Crystal; Space group; Case; Theory; Result; experiment
cubic ZrN; -; (0 0 1) surface plane, 11.5 Å film; PBE; work function 2.36 eV; ZrN (Fm-3m): work function = 3.9 eV
MgZn₂O₃; P3m1, No. 156; (112̄0) surface plane, 6.5 Å film; r²SCAN+D3(BJ)-ATM; ionization energy 5.82 eV; -